compound & functional & remark & Hirshfeld charge on the Ti in the product [e] & Hirshfeld charge on the Ge in the product [e] \\
\hline
the gas-phase insertion TiF4 + GeH2 → Ti(GeH2F)F3 & ωB97X-D3(BJ) & the bond is only partly broken in the product & 0.62 & 0.30 \\